{"compound": "(100) CdHg4S2Se3 surface", "space_group": "Imm2, #44", "system": "4.3 Å thick film", "method": "PET-OMAD-S+D3(BJ) (machine-learned potential)", "surface energy [J/m²]": 0.40}
{"compound": "(110) GeIn2Te surface", "space_group": "I-42d, #122", "system": "6.8 Å thick film", "method": "HISS", "remark": "doubtful: it includes the strain energy of another functional's geometry", "surface energy [J/m²]": 0.51}
{"compound": "(001) CuIrMg3 surface", "space_group": "Cmcm, #63", "system": "8.9 Å thick film", "method": "GGA-PBEsol", "surface energy [J/m²]": 1.18}
{"compound": "TiNb4Mo5", "space_group": "P4/mmm", "system": "(110) surface, 9.0 Å film", "method": "HSEsol", "remark": "doubtful: it includes the strain energy of another functional's geometry", "surface energy [J/m²]": 2.87}
{"compound": "PdAu2Sn2Sb2", "space_group": "C2/m", "system": "(110) surface, 3.9 Å film", "method": "GGA-PBEsol", "surface energy [J/m²]": 0.71}
{"compound": "(10-11) Ag3Te surface", "space_group": "P63/mmc, #194", "system": "10.6 Å thick film", "method": "optB86b-vdW", "remark": "doubtful: it includes the strain energy of another functional's geometry", "surface energy [J/m²]": 0.42}
{"compound": "(010) Pb3Se2SnTe2 surface", "space_group": "Cm, #8", "system": "11.0 Å thick film", "method": "r2SCAN+rVV10+SOC", "remark": "doubtful: it includes the strain energy of another functional's geometry", "surface energy [J/m²]": 0.44}
{"compound": "Rh3CoGa4", "space_group": "P4/mmm", "system": "(110) surface, 4.2 Å film", "method": "HSE", "remark": "doubtful: it includes the strain energy of another functional's geometry", "surface energy [J/m²]": 1.50}
{"compound": "(110) AuO surface", "space_group": "I41/a, #88", "system": "4.8 Å thick film", "method": "PET-OMat-S (machine-learned potential)", "surface energy [J/m²]": 0.58}
{"compound": "(001) AuNiY surface", "space_group": "P21/c, #14", "system": "13.7 Å thick film", "method": "GGA-PBEsol", "surface energy [J/m²]": 1.59}
{"compound": "(010) InPRb surface", "space_group": "C2/m, #12", "system": "10.4 Å thick film", "method": "MACE-MPA-0 (machine-learned potential)", "surface energy [J/m²]": 0.36}
{"compound": "(11-20) BaCu2Mg surface", "space_group": "R-3m, #166", "system": "6.8 Å thick film", "method": "r²SCAN", "surface energy [J/m²]": 0.72}
{"compound": "(010) BiSbSn2Te5 surface", "space_group": "Cm, #8", "system": "6.2 Å thick film", "method": "PET-OMat-S (machine-learned potential)", "surface energy [J/m²]": 0.06}
{"compound": "Ag3Al5", "space_group": "Cm", "system": "(010) surface, 5.8 Å film", "method": "EAM (force field)", "surface energy [J/m²]": 1.09}
{"compound": "(010) Cd5S2Se2Te surface", "space_group": "Cm, #8", "system": "8.6 Å thick film", "method": "HSE", "surface energy [J/m²]": 0.30}
{"compound": "(100) Ag2Au6Zn3 surface", "space_group": "C2/m, #12", "system": "9.2 Å thick film", "method": "r²SCAN", "surface energy [J/m²]": 1.03}